First-principles data

crystal  space group  case  functional  remark  result
SnGe2Si5  P1  B substituting for Si (site 4 of 5), 1 in 30  r2SCAN meta-GGA  -  computed widest gap near the Fermi level 0.265 eV; computed gap between filled and empty levels 0.000 eV
MgSn4Te5  I4/m  -  revTPSS  -  computed band gap 0.26 eV
Mg2ZnAs2  P3m1  Ga substituting for Zn, 1 in 6  r2SCAN meta-GGA  -  lattice constant a 4.160 Å; lattice constant c 6.732 Å; mean distance from the doped site to its 7 nearest neighbours 2.782 Å; change in volume per atom 1.096 %
ZnGdAsO  P4/nmm, tetragonal  As_Gd^× center, supercell of 32 atoms  DD-PBE0  -  computed widest gap near the Fermi level 1.397 eV; computed gap between filled and empty levels 1.397 eV; net spin moment of the cell 49 μB; largest spin moment on one atom 6.895 μB
Pt3V (311)  Pm-3m, cubic  7.0-Å-thick slab  DFT (PBEsol)  -  magnetic moment 0.12 μB per atom
AuInSb2  P3m1, trigonal  -  PBEsol+D3(BJ)  -  density of states within about 0.2 eV of the Fermi level 0.564 states/eV per atom; mean Fermi velocity 6.213 10⁵ m/s
Ga5Ru2Sr  C2/m, monoclinic  -  PET-MAD-S 1.6 (machine-learned potential)  -  volume 19.1 Å³ per atom
LuLaO3 (11-20)  P3m1, trigonal  7.5-Å-thick slab  DFT (PBEsol)  -  ionization energy 4.20 eV
Hf3Al2Sr3O12  R3, rhombohedral  V_Al^× center (site 1 of 2), supercell of 40 atoms  r2SCAN meta-GGA  -  mean outward shift of the defect site's first shell of neighbours 0.260 Å; largest shift of a host atom 0.626 Å
Mo3S2Se4  -  neutral Se vacancy (site 1 of 4) in a sheet, 27-atom cell  DFT-LDA  doubtful  electron affinity 4.46 eV
ZnGeO3 (001)  Pnma, orthorhombic  5.0-Å-thick slab  DFT-LDA  -  ionization energy 6.75 eV
Y2IrIn  P4/mmm  Hg substituting for In, 1 in 8  r2SCAN meta-GGA  -  density of states within about 0.4 eV of the Fermi level 0.523 states/eV per atom